Calculated properties

crystal	space group	case	measured	theory	result
PbCuAsO4	P-1	-	-	HSE06+D3	computed minimum direct band gap 3.55 eV; ρ 6.58 g/cm³; E_hull (compound itself excluded from the hull) 19 meV per atom
Ra4Ag2O7	P21/c	-	-	r2SCAN+U	formation enthalpy -1.9 eV atom⁻¹
AlZn2AgTe4	I-4	temperature: 300	-	Boltzmann equation in r2SCAN	r2SCAN direction-averaged lattice thermal conductivity κL at 300 K 4.32 W/m·K; r2SCAN BTE phonon thermal conductivity κph in the direction of poorest heat conduction at 300 K 4.09 W/m·K; highest-to-lowest directional ratio of lattice thermal conductivity κl at 300 K obtained by solving the BTE with r2SCAN force constants 1.09; average phonon linewidth-to-frequency ratio at 300 K from the Boltzmann transport equation with r2SCAN 1.42 %; proportion of κL due to wave-like phonon tunnelling at 300 K (Boltzmann equation, r2SCAN) 1.81 %
tellurantimony (Sb2Te3)	-	-	Sb2Te3 (monoclinic C2/m, metastable (quenched from high pressure)): superconducting temperature = 1.75 K (polycrystal, fully superconducting below this, ambient pressure)	r2SCAN	r2SCAN electron-phonon coupling constant λ at a doping of 0.05 holes per atom 0.337; r2SCAN ωln for hole doping of 0.05 per atom 6.8 meV; Tc (anisotropic, r2SCAN, 0.05 holes/atom) 0.1 K; SC transition temperature (r2SCAN, hole-doped, 0.05 h⁺/atom) 0.0 K
In4GeSb2Te	I-42m	-	-	Boltzmann equation in r2SCAN+rVV10	proportion of κL due to wave-like phonon tunnelling at 300 K (Boltzmann equation, r2SCAN) 1.50 %; highest-to-lowest directional ratio of lattice thermal conductivity κl at 300 K obtained by solving the BTE with r2SCAN force constants 1.11; r2SCAN BTE phonon thermal conductivity κph in the direction of poorest heat conduction at 300 K 5.72 W/m·K; average phonon linewidth-to-frequency ratio at 300 K from the Boltzmann transport equation with r2SCAN 1.50 %; direction-averaged lattice thermal conductivity κL at 300 K from dispersion-corrected r2SCAN 6.13 W/m·K
Au2TiIn	Fm-3m	-	-	PBEsol	bulk modulus 145 GPa
InSb4Se7	P-3m1	-	-	r2SCAN+rVV10	modulus of rigidity (G) 15 GPa; Young's modulus (Y) 40 GPa
Cu2ZnSnSe4	I-42m	-	-	r2SCAN	modulus of rigidity (G) 27 GPa; Young's modulus (Y) 70 GPa